Calculated properties

r2SCAN meta-GGA predicts that B3Ru2 (P6_3/mmc) has a ΔE_f of -0.36 eV per atom.
r2SCAN meta-GGA predicts that ZrAl3C3 (P-6m2) has a ΔE_f of -0.43 eV per atom.
r2SCAN+rVV10 gives Cs2UHfTe6 (Fm-3m) a ΔE_f of -0.98 eV per atom.
GGA-PBE predicts that Ba13Bi2Pd2 (Immm) has a ΔE_f of -0.36 eV per atom.
r2SCAN+U gives VMoF6 (Fm-3m) a ΔE_f of -2.97 eV per atom.
r2SCAN meta-GGA gives Li4Ni3O6 (C2/m) a ΔE_f of -1.52 eV per atom.
r2SCAN meta-GGA gives CLi2N2W2 (P6_3/mmc) a ΔE_f of -0.63 eV per atom.
r2SCAN meta-GGA gives CsF6N (R-3m) a ΔE_f of -0.82 eV per atom.
GGA-PBE gives I4Tl2Zn (P2_1) a ΔE_f of -0.65 eV per atom.
r2SCAN meta-GGA predicts that KN2V (I-42d) has a ΔE_f of -0.95 eV per atom.
r2SCAN meta-GGA predicts that AuCl6Y (C2) has a ΔE_f of -1.46 eV per atom.
r2SCAN+rVV10 gives AuBr4CoSe2 (P2_1) a ΔE_f of -0.24 eV per atom.
r2SCAN meta-GGA gives Ca2PtH4 (I4/mmm) a ΔE_f of -0.71 eV per atom.
GGA-PBE gives F6InNd (Imma) a ΔE_f of -3.22 eV per atom.
r2SCAN meta-GGA predicts that Al8ScTi4 (C2/m) has a ΔE_f of -0.34 eV per atom.
r2SCAN meta-GGA predicts that F6MgSn2 (P2_1/c) has a ΔE_f of -2.85 eV per atom.
r2SCAN meta-GGA gives GaPt3Zr5 (P6_3/mcm) a ΔE_f of -0.86 eV per atom.
r2SCAN meta-GGA predicts that Eu2S4Si (P2_1/m) has a ΔE_f of -1.77 eV per atom.
r2SCAN+rVV10 gives K2FeI4 (P21/m) a ΔE_f of -1.09 eV per atom.
r2SCAN+U gives Cr3F12NaRb4 (I4_1md) a ΔE_f of -3.01 eV per atom.
r2SCAN+rVV10 gives Li2PtTe (F-43m) a ΔE_f of -0.66 eV per atom.
r2SCAN meta-GGA gives CuFe2LiTe4 (I-42m) a ΔE_f of -0.26 eV per atom.
GGA-PBE predicts that BaSn3Sr5 (Imm2) has a ΔE_f of -0.58 eV per atom.
r2SCAN meta-GGA gives PbHgF8 (C2/m) a ΔE_f of -1.52 eV per atom.
r2SCAN meta-GGA gives FeO4Pt (Cmmm) a ΔE_f of -1.00 eV per atom.
r2SCAN+rVV10 predicts that Se3Sn2Tl2 (C2/c) has a ΔE_f of -0.45 eV per atom.
r2SCAN+rVV10 predicts that CuF4Mn (Pmc2_1) has a ΔE_f of -2.26 eV per atom.
r2SCAN meta-GGA gives Na2PdTe2 (C2/m) a ΔE_f of -0.81 eV per atom.
r2SCAN meta-GGA predicts that Sb2SiZn (I-42d) has a ΔE_f of -0.03 eV per atom.
r2SCAN meta-GGA predicts that KLiTe (P4/nmm) has a ΔE_f of -1.27 eV per atom.
GGA-PBE gives Ba2SiSe4 (P21/m) a ΔE_f of -1.48 eV per atom.
r2SCAN+U+rVV10 gives FIn (P4/nmm) (spin-unpolarized) a ΔE_f of -1.86 eV per atom.